Computed values

r²SCAN+rVV10 with HSE06 band edges predicts that a F(i) center in Al4Sb3As [P-43m] (atomically ordered alloy, growth limit most favourable to defect formation, fluorine chemical potential of -5.06 eV measured from the element) (remark: a lower state may be missing; not checked against measurements) has an E_form at the VBM (q = +1) of 1.99 eV, an E_form at the VBM (q = -1) of 2.37 eV and a ΔH_f (E_F = E_VBM + E_g/2) of 1.66 eV.